Compound, Space group, Functional, Result
Ca2ScSe3, Fddd, r²SCAN, number of 3d electrons per scandium atom in filled states 1.8; band center ε_3d − EF of occupied Sc states -3.29 eV; number of 4p electrons per selenium atom in filled states 5.2; band center ε_4p − EF of occupied Se states -4.59 eV
Cs2Tl3OsO6, C2/m, r²SCAN, number of 5d electrons per osmium atom in filled states 4.9; band center ε_5d − EF of occupied Os states -5.83 eV; number of 2p electrons per oxygen atom in filled states 4.9; band center ε_2p − EF of occupied O states -3.62 eV